crystal & symmetry & method & elastic shear modulus [GPa] & elastic modulus (E) [GPa] \\
\hline
MnRhZn6 & P4/mmm & r2SCAN & 61 & 157 \\